Calculated properties

[r²SCAN] CaFe2O4-type Gd2BaO4: largest magnetic moment from the spin density integrated over an atomic sphere = 6.85 μB, total energy of the lowest non-AM ordering minus that of the lowest AM ordering = -1.7 meV per magnetic atom
[r²SCAN] tetragonal Ga2ZnRh4Mn (P4/mmm): largest magnetic moment from the spin density integrated over an atomic sphere = 3.87 μB
[r²SCAN+U] hexagonal Fe2BP3O12 (P63/m): largest magnetic moment from the spin density integrated over an atomic sphere = 4.02 μB, avg. spin splitting (VBM − 1 eV to VBM) = 0.015 eV, average spin splitting in the lowest 1 eV of unoccupied states = 0.004 eV, total energy of the lowest non-AM ordering minus that of the lowest AM ordering = 1.3 meV per magnetic atom
[r²SCAN] orthorhombic Zn5V (Cmmm): largest magnetic moment from the spin density integrated over an atomic sphere = 1.91 μB